DFT results

crystal  space group  case  method  remark  result
CsSnSb  P3m1  -  M06-SX  -  computed energy band gap 0.4 eV
YAlI4  C2/m  -  rVV10  doubtful  me* 0.83 m_e
Co3PtMn4  Im-3m  -  DFT (r2SCAN)  -  density ρ 9.826 g/cm³; average nearest-neighbor distance ⟨dNN⟩ 2.532 angstrom; length of lattice vector a 5.848 angstrom; mean bond length between the Pt site and its 8 nearest neighbours 2.532 angstrom
LaPt2Zn2  P4/mmm  -  MACE-MPA-0 (machine-learned potential)  -  mean atomic volume 20 Å3/atom
CuNbAl2  P4/mmm  -  hybrid DFT (HSE06)  -  electronic DOS in a window of about ±0.2 eV centered on the Fermi energy 0.177 states/eV per atom; average vF 8.531 10⁵ m/s
Tl2PdHgCl6  C2/m  shear strain of +1.5% between the [001] and [010] directions  B3PW91  -  computed smallest direct gap 3.244 eV
Nb3IrPd2  P4/mmm  -  DFT (PBEsol)  -  mean atomic volume 16 Å3/atom
YPd2Si2  I4/mmm  -  DFT-LDA  -  mean atomic volume 16 Å3/atom
BaMgSbH  P3m1  -  DD-RSH-CAM  -  computed smallest direct gap 2.731 eV
YBiO2I2  P4mm  (001) plane strained biaxially by +3%  HSE06+D3(BJ)  -  mean atomic volume 23 Å3/atom
ordered Cd0.75Zn0.25Se  R3m  under an applied pressure of 4 GPa  hybrid DFT (HSE06)  -  length of lattice vector a 4.161 angstrom; lattice constant c 41.19 angstrom; density ρ 5.795 g/cm³; average nearest-neighbor distance ⟨dNN⟩ 2.532 angstrom; shortest Se nearest-neighbour distance 2.419 angstrom; longest Se–X distance (X = first-shell neighbor) 2.599 angstrom
GaSbSSe3  P1  -  DFT (r2SCAN)  -  me* 0.77 m_e